{"compound": "near-interfacial H_i defect in an a-HfO₂/a-SiO₂ stack", "system": "amorphous SiO₂ layer, 0.4 Å away from interface 2, bonded to 1 oxygen when the charge is +1 and to 1 silicon when it is -1", "method": "r2SCAN meta-GGA", "remark": "one site in one model; a metastable level in HSE06; the H stays a proton, with its electrons on the stack's own atoms; the same calculation in HSE06 missed its lab check", "transition level above valence band of amorphous HfO2 (+1/0) [eV]": 4.24}
{"compound": "an O vacancy near the interface of amorphous HfO2 on amorphous Al2O3", "system": "4.1 Å into the amorphous HfO2 from interface 2, at a site bonded to 3 Hf", "method": "HSE06 hybrid DFT", "remark": "one site in one model; the glass itself may hold the carrier; this method missed its lab check", "transition level above valence band of amorphous HfO2 (+1/0) [eV]": 4.82, "transition level below conduction band of amorphous HfO2 (+1/0) [eV]": 0.73, "transition level above valence band of amorphous Al2O3 (+1/0) [eV]": 4.56, "transition level below conduction band of amorphous Al2O3 (+1/0) [eV]": 0.88}